## CoFe (P21/m)
GGA-PBE results
min. internuclear distance: 2.431 Å

## Li4PH (I41/a), (001) surface, 15.1 Å film
r²SCAN results
remark: doubtful
min. internuclear distance: 1.804 Å

## Ta2ZrC3 (P2_1/m)
GGA-PBEsol results
min. internuclear distance: 2.218 Å

## Al5NiCo (Cm)
GGA-PBEsol results
min. internuclear distance: 2.482 Å